compound	symmetry	system	functional	remark	result
β-Ga₂O₃	C2/m, monoclinic	Zn_Ga–Fe_Ga complex, charge -1, spin 5/2, on the Ga site with 4 O at a mean 1.84 Å and the Ga site with 6 O at a mean 2.00 Å, about C1 symmetry, nucleus: Fe with 6 O at 1.88 to 2.17 Å, part of the defect and with the most spin	DD-PBE0 on HSE06 geometries	-	Voronoi atomic spin population ρ 4.300 electrons
Rh(100) surface reaction cyclo[C(CO)CHCHCHCH](ad) → cyclo[CCHCHCHCH](ad) + CO(ad)	-	-	harmonic transition-state theory on optB88-vdW//rev-vdW-DF2	the same calculation in rev-vdW-DF2 missed its lab check on barriers	log10 k_fwd (s⁻¹) at 200 °C 5.5; log10 k_fwd (s⁻¹) at 300 °C 6.9; log10 k_fwd (s⁻¹) at 400 °C 7.9; log₁₀(k_−1/s⁻¹), reverse step, per site with θ = 1 for each reacting adsorbate, T = 300 °C 4.6; log₁₀ of the surface reaction probability per collision from the gas phase at 300 °C 0.0
Mo self-diffusion along the coincidence interface of Mo(110) with Ti(0001)	-	15:14 coincidence cell, rotation angle 0.4°, Ti strained by 1.4% and -0.6%	RPBE	the same calculation in r2SCAN missed its lab check; an idealized interface; metastable, as the host can rebuild around the defect	vacancy formation energy of Mo 2.44 eV
initially clean Al(111) with 4.8 F atoms added per nm²	-	recoil ejection of AlF from the surface, one run with AlF recoiling as a unit at an initial 9.877 eV along the outward normal, bound to the surface by 3 Al–F bonds, its Al starting 1.63 Å below the uppermost atom, 0.83 nm² supercell at 0 K	r²SCAN molecular dynamics	-	normal translational energy of AlF at t = 8.36 fs 7.94 eV; normal translational energy of AlF at t = 19.22 fs 4.37 eV; normal translational energy of AlF at t = 31.78 fs 2.18 eV; normal translational energy of AlF at t = 54.12 fs 0.79 eV; normal translational energy of AlF at t = 79.72 fs 0.86 eV
SnSe₂/In₂Te₃ heterobilayer with polar α-In₂Se₃-type In₂Te₃	-	2×2 on √3×√3R30° supercell, mismatch taken by the polar layer, difference toward-SnSe₂ minus away-from-SnSe₂ dipole	r²SCAN+rVV10	not checked against measurements; rough, as the gap is nearly or fully closed	ΔE 0.33 meV/Å²; shift of the electrostatic potential in the vacuum above relative to that in the vacuum below 1.639 V; variation of the valence band offset (VBO), taken as the edge of SnSe₂ minus that of the polar layer -0.665 eV; average ESP shift at SnSe₂ sites relative to polar-layer sites 0.680 V
gas-phase reaction of Ir(hfac)(CO) with CH₃OH to give IrH(CH₃O)(hfac)(CO)	-	hfac: hexafluoroacetylacetonate	ωB97M-V//ωB97X-D3(BJ)	this method missed its lab check on activation energies	enthalpy of the singlet transition state relative to the separated reactants at 298 K -50.5 kJ mol⁻¹
GaP	-	Au_Ga center, charge -1, spin 1/2, about Cs symmetry, nucleus: Ga with 4 P at 2.35 to 2.38 Å, 5.87 Å from the atom with the most spin, mean of 2 alike	r²SCAN on HSE06 geometries	-	Voronoi atomic spin population ρ 0.018 electrons
near-interface V_N–F complex for h-BN on single-layer MoS₂	-	1.8 Å into the h-BN from interface 1	TASK	one site in one model; includes a wider rearrangement of the stack; its depth differs with its charge; the same calculation in HSE06 missed its lab check	thermodynamic charge transition level ε(+2/0) relative to the valence band maximum of monolayer MoS₂ 1.18 eV